Calculated properties

r²SCAN shifted to the HSE06 gap + SOC predicts that BiBa₄AsBr₂ [P2/m] has a calculated onset above band gap of 0.17 eV, an onset of direct absorption at 10 per μm of 1.95 eV, a direct absorption at 589 nm of 13 per μm and an efficiency of an ideal solar cell 0.5 μm thick by direct absorption of 27.4 %.
DFT (r2SCAN) predicts that V2IrSi2 [P4/mbm] has a net magnetic moment of 0.00 μB per atom.
DFT (r2SCAN) predicts that Al₃Ni₄Mg [P4/mmm] has a width of hyperbolic range of 0.00 eV and a mean interband ε2 from 800 to 2500 nm of 20.
r²SCAN shifted to the HSE06 gap gives SrMgAsF [P4/nmm] a refractive index at 589 nm (across c) of 2.71 and a refractive index at 589 nm (along c) of 2.54.